r2SCAN+rVV10 with HSE06 band edges run on film of cubic tantalum nitride (100) on tetragonal InGaAs2(100) [zincblende (110)] (remark: this method failed a lab check: a barrier's change between two metals on one substrate) finished: Schottky barrier Φn = 0.20 eV, Schottky barrier Φp = 0.36 eV
r2SCAN+rVV10 with HSE06 band edges run on Pm-3m TbMg(110) on I-42m Ag2BaGeS4(110) (remark: this method failed a lab check: a barrier's change between two metals on one substrate; 4f levels left out) finished: Schottky barrier Φn = 0.36 eV, Schottky barrier Φp = 1.26 eV
r2SCAN+rVV10 with HSE06 band edges run on copper(111) in contact with yttrium disilicate (111) finished: Schottky barrier Φn = 2.68 eV
r2SCAN with hybrid band edges run on a-Sc0.6Ti0.4O1.24N0.31 in contact with gallium nitride (remark: a learned potential made the glass; this method failed a lab check: barrier for electrons) finished: conduction-band offset ΔEc (barrier for electrons) = 0.735 eV
r2SCAN with HSE06 band edges run on YRh5/indium phosphide (001) Schottky contact (remark: this method failed its lab check) finished: Schottky barrier Φn = 0.13 eV, Schottky barrier Φp = 1.20 eV
r2SCAN with hybrid band edges run on a-Y0.7Si0.3ON0.43 in contact with InGaAs2 (remark: a learned potential made the glass; this method failed its lab check) finished: conduction-band offset ΔEc (barrier for electrons) = 2.56 eV, valence-band offset ΔEv (barrier for holes) = 1.503 eV
r2SCAN with HSE06 band edges run on WSi2 on Si(110), with segregated C (remark: this method failed its lab check) finished: Schottky barrier Φn = 0.58 eV, Schottky barrier Φp = 0.54 eV
r2SCAN+rVV10 with HSE06 band edges run on P63/mmc C(0001) on Fd-3m Ge(100) (remark: this method failed a lab check: a barrier's change between two metals on one substrate) finished: Schottky barrier Φn = 0.78 eV, Schottky barrier Φp = -0.11 eV
r2SCAN with HSE06 band edges run on Pd3Sn/aluminum phosphide (110) Schottky contact (remark: this method failed its lab check) finished: Schottky barrier Φn = 0.74 eV, Schottky barrier Φp = 1.52 eV
r2SCAN+rVV10 with HSE06 band edges run on lead(110)/single-layer molybdenum ditelluride contact (remark: this method failed a lab check: a barrier's change between two contacts, against spectra) finished: Schottky barrier Φn = 0.409 eV, Schottky barrier Φp = 0.967 eV
r2SCAN with HSE06 band edges run on ErGa3/AlGaN2(000-1) Schottky contact (remark: this method failed its lab check; 4f levels left out) finished: Schottky barrier Φn = 2.30 eV, Schottky barrier Φp = 1.89 eV
r2SCAN with HSE06 band edges run on YAu/gallium arsenide (110) Schottky contact (remark: this method failed its lab check) finished: Schottky barrier Φn = 0.26 eV, Schottky barrier Φp = 0.97 eV
r2SCAN with HSE06 band edges run on V3Rh/cadmium telluride (110) Schottky contact (remark: this method failed its lab check) finished: Schottky barrier Φn = 0.04 eV, Schottky barrier Φp = 1.20 eV
r2SCAN with HSE06 band edges run on NiZn/diamond(110) Schottky contact (remark: this method failed its lab check) finished: Schottky barrier Φn = 4.07 eV, Schottky barrier Φp = 1.23 eV
r2SCAN with HSE06 band edges run on ZrPt3/β-Ga2O3(001) Schottky contact (remark: this method failed its lab check) finished: Schottky barrier Φn = 0.38 eV, Schottky barrier Φp = 3.81 eV
r2SCAN with HSE06 band edges run on TiRh3/6H-SiC(000-1) Schottky contact (remark: this method failed its lab check) finished: Schottky barrier Φn = 2.34 eV, Schottky barrier Φp = 0.57 eV
r2SCAN+rVV10 with HSE06 band edges run on Al3Sc(111) on GaPO4(01−12) (berlinite structure) finished: Schottky barrier Φn = 1.79 eV
r2SCAN+rVV10 with HSE06 band edges run on Fm-3m DyH2(111) on Pa-3 ZnSe2(100) (remark: this method failed a lab check: a barrier's change between two metals on one substrate; 4f levels left out) finished: Schottky barrier Φn = 0.70 eV, Schottky barrier Φp = 0.96 eV
r2SCAN with HSE06 band edges run on barium monosilicide/6H-SiC(0001) Schottky contact (remark: this method failed its lab check) finished: Schottky barrier Φn = 0.72 eV, Schottky barrier Φp = 2.19 eV
r2SCAN with HSE06 band edges run on Ir2P on GaN(000-1) (remark: this method failed its lab check) finished: Schottky barrier Φn = 1.53 eV, Schottky barrier Φp = 1.62 eV
r2SCAN with HSE06 band edges run on titanium monosulfide/3C-SiC(110) Schottky contact (remark: this method failed its lab check) finished: Schottky barrier Φn = 0.53 eV, Schottky barrier Φp = 1.69 eV
r2SCAN+rVV10 with HSE06 band edges run on niobium(110) in contact with lithium fluoride (001) finished: Schottky barrier Φn = 4.98 eV
r2SCAN+rVV10 with HSE06 band edges run on film of cubic lanthanum tristannide (111) on rhombohedral indium monoselenide (0001) (remark: this method failed a lab check: a barrier's change between two metals on one substrate) finished: Schottky barrier Φn = -0.34 eV, Schottky barrier Φp = 1.47 eV
r2SCAN with HSE06 band edges run on erbium monosilicide/silicon(110) Schottky contact, with Ga segregated at the interface (remark: this method failed its lab check; 4f levels left out) finished: Schottky barrier Φn = 0.58 eV, Schottky barrier Φp = 0.54 eV